Computed values

* hexagonal tantalum nitride (TaN) (space group P-6m2, #187), random distribution of Cl on the N sublattice, defect-to-lattice-site ratio 5.9:100, corresponding to 12% of the nitrogen positions: DFT (PBEsol) density 14.7 g/cc, volume change relative to the perfect crystal with the same number of lattice sites (uncertainty at least 0.5 percentage points) 5.1 %
* polar orthorhombic HfO2 containing Zr on 75% of the cation sites in a planar arrangement, adjacent cation planes normal to the a axis being filled in turn, stress-free Zr24Hf8O64 cell, monodomain, 1 = long axis, 3 = polarization direction with fluorite as the nonpolar reference: r2SCAN+rVV10 (remark: not checked against measurements) e33 -1.60 C m⁻², e31 -1.64 C m⁻², e32 -1.79 C m⁻², e15 -0.25 C m⁻², e24 0.70 C m⁻²
* the reaction cyclo[CH(SiI)CHCHCHCH]* → (Cp)* + SiI* on Ni-terminated δ-Ni2Si(100) (axes b < a < c): RPBE//rev-vdW-DF2 activation barrier relative to the adsorbed reactant 0.63 eV
* SiO2(101) (α-cristobalite, single SiOH: 4.9 nm⁻²), C atom (in C3H9HfO3; bonded to 3 H and O; one of 3 alike) of the adsorbed product of the step O-H* + Hf(OMe)4 → O-Hf(OMe)3* + MeOH, coverage 0.61 × 10¹⁴ cm⁻²: r2SCAN+rVV10 (remark: the product may have lower forms) C-H bond distance 1.09 Å, C-O bond distance 1.42 Å, height h above the top non-H atom of the adsorbate-free slab 2.5 Å
* Mo (space group Im-3m), kink in the step along [1-11] on the (110) surface, unreconstructed, from the vicinal (11 7 -2) surface with kinks 7.2 Å apart and terraces 8.6 Å wide, mean over the Mo atoms with 12 neighbours within 3.25 Å: DFT (PBEsol) outward displacement from the bulk position normal to the vicinal surface 0.04 Å, mean bond strain with respect to the bulk crystal -0.4 %, centre of gravity of the occupied d states referenced to the Fermi energy -2.54 eV
* diffusion of the Si self-interstitial along the coincidence interface of tetragonal MoSi2(110) with bcc Ta(110), domain matching at 3:7 surface unit cells, 24.7° twist, Ta carrying strains of 1.4% and -3.1%: RPBE (remark: the same calculation in r2SCAN missed its lab check; an idealized interface) energy of the defect at the boundary minus that of the same defect in bulk MoSi2 -3.47 eV
* Mn→Al substitution (Mn in place of Al) at the Σ3 (112)[1-10] symmetric tilt GB in CsCl-structure RhAl, solute coverage of one atom per 0.87 nm²: RPBE (remark: not checked against measurements) impurity segregation energy at the most favourable site with respect to a substitutional lattice site in bulk RhAl (negative = exothermic) -0.04 eV
* zinc-blende aluminum arsenide, iron at an interstitial site, neutral defect with 2 unpaired electrons, concentration 1 × 10²⁰ cm⁻³: r2SCAN + T-matrix and Boltzmann transport (remark: this method missed its lab check; leaves out scattering by the defect's spin or reorientation) LTC at room temperature with the defect modelled as massless and altering only the interatomic force constants 70.7 W m-1 K-1